| compound | space group | system | method | remark | defect formation enthalpy ΔHf [eV] |
|---|---|---|---|---|---|
| HfWO4 | P21 | neutral vacancy on the O sublattice (site 3 of 4), 24-atom supercell, elemental reference states | LDA | doubtful: it includes the strain energy of another functional's geometry | 5.94 |
| NiCu2Zn | P4/mmm | neutral vacancy on the Cu sublattice, 32-atom supercell, elemental reference states | PBE | - | 1.10 |
| ZrSe3 | P21/m | neutral vacancy on the Se sublattice (site 2 of 3), supercell size: 32 atoms, chemical potential limit: Zr-rich | LDA | doubtful: it includes the strain energy of another functional's geometry | -0.80 |
| TiRu3O8 | R-3 | neutral O vacancy (next to 3 Ru), 24-atom cell, from the pure elements | PBEsol | - | 3.85 |
| TiWAl6 | Cmmm | neutral vacancy on the Al sublattice (site 3 of 3), 32-atom supercell, elemental reference states | PBEsol | - | 1.69 |
| Ge3Si2 | R-3m | neutral Si interstitial, 30-atom cell, Ge-rich | PBE | doubtful: it includes the strain energy of another functional's geometry | 3.64 |
| MgHfTa2O8 | C2 | neutral vacancy on the O sublattice (site 2 of 4), 24-atom supercell, elemental reference states | PBE | - | 5.68 |
| Al2AsP | P3m1 | neutral vacancy on the Al sublattice (next to 1 As and 3 P), 32-atom supercell, elemental reference states | PBE | doubtful: it includes the strain energy of another functional's geometry | 4.44 |
| HfO2 | Pbca | neutral O interstitial, 24-atom cell, O-rich | r2SCAN | doubtful: it includes the strain energy of another functional's geometry | 1.24 |
| LaNiSi | I41md | neutral Ni vacancy, 30-atom cell, from the pure elements | PBE | - | 1.42 |
| Pt3Ga7 | Im-3m | neutral vacancy on the Pt sublattice, supercell size: 40 atoms, chemical potential limit: Pt-rich | PET-OMAD-S (machine-learned potential) | - | 2.40 |
| Mo2S2SeTe | P3m1 | neutral vacancy on the Se sublattice, 24-atom supercell, elemental reference states | PET-OMat-S+D3(BJ) (machine-learned potential) | - | 3.26 |
| TiMoSe2Te2 | P3m1 | neutral Te-on-Se antisite defect (next to 3 Mo), 24-atom supercell, elemental reference states | PET-OMAD-S (machine-learned potential) | doubtful: it includes the strain energy of another functional's geometry | 0.44 |
| BaTiO3 | C2221 | neutral vacancy on the O sublattice (site 4 of 5), 30-atom supercell, elemental reference states | MACE-MPA-0 (machine-learned potential) | - | 5.03 |
| Ag3Cu5O4 | Cm | neutral vacancy on the O sublattice (next to 4 Cu), 24-atom supercell, elemental reference states | MACE-MPA-0 (machine-learned potential) | - | 2.80 |
| Ge4STe3 | Pm | neutral vacancy on the Ge sublattice (next to 1 S and 5 Te), 32-atom supercell, elemental reference states | r2SCAN | - | 0.36 |
| cubic V3Si | - | neutral Si-on-vanadium antisite defect, supercell size: 32 atoms, chemical potential limit: V-rich | PET-OMAD-S (machine-learned potential) | - | 2.22 |
| GeSi3O8 | C2/m | neutral vacancy on the Si sublattice (site 2 of 2), 36-atom supercell, elemental reference states | SevenNet-l3i5 (machine-learned potential) | - | 13.85 |
| RhCd2 | P4/mmm | neutral Rh-on-Cd antisite, under -0.8% of biaxial strain in the (001) plane, 24-atom cell, Cd-rich | LDA | doubtful: it includes the strain energy of another functional's geometry | 2.32 |
| CdO | F-43m | neutral Cd vacancy, 32-atom cell, O-rich | r2SCAN | - | 3.32 |
| HfTi3O8 | Cmmm | neutral Hf-on-Ti antisite defect (site 1 of 2), 24-atom supercell, elemental reference states | PBE | doubtful: it includes the strain energy of another functional's geometry | -1.15 |
| HfSn2S4Se2 | P3m1 | neutral vacancy on the Se sublattice (next to 3 Sn), 36-atom supercell, elemental reference states | PBE+D3(BJ) | - | 1.40 |
| HfTiSi3Ge | Cm | neutral vacancy on the Ti sublattice (site 2 of 2), 24-atom supercell, elemental reference states | PET-OMat-S (machine-learned potential) | - | 2.83 |
| PtAgCu3 | R3m | neutral vacancy on the Pt sublattice, 35-atom supercell, elemental reference states | PET-OMAD-S (machine-learned potential) | - | 1.65 |
| ScBiO2S | P-6m2 | neutral vacancy on the Sc sublattice, 30-atom supercell, elemental reference states | MACE-MPA-0 (machine-learned potential) | - | 8.43 |
| Y2Sc2Si3 | P-6m2 | neutral Y vacancy (3-fold site), 28-atom cell, from the pure elements | PBEsol | - | 3.64 |
| Ta2Br5Cl3 | Cm | neutral interstitial Li, 30-atom supercell, elemental reference states | r2SCAN+D3(BJ) | doubtful: it includes the strain energy of another functional's geometry | -2.00 |
| Pt3NiAl4 | R3 | neutral interstitial B, 32-atom supercell under -0.5% (0001) biaxial strain ({111} of the parent cubic lattice), pure-element chemical potentials | r2SCAN | doubtful: it includes the strain energy of another functional's geometry | 2.35 |
| Ge5Si | Cm | neutral vacancy on the Ge sublattice (next to 3 Ge and 1 Si), supercell size: 30 atoms, chemical potential limit: Si-rich | optB88-vdW | doubtful: it includes the strain energy of another functional's geometry | 2.41 |
| Hf4Ni4PbSi3 | P-43m | neutral Ni-on-Hf antisite defect (site 2 of 2), 24-atom supercell, elemental reference states | SevenNet-0 (machine-learned potential) | - | 2.57 |
| L12 Cu3Au | - | neutral Cu-on-Au antisite defect, supercell size: 32 atoms, chemical potential limit: Cu-rich | r2SCAN | - | 0.17 |
| B6P | R-3m | neutral B vacancy (next to 6 B), 28-atom cell, P-rich | PBE | - | 4.53 |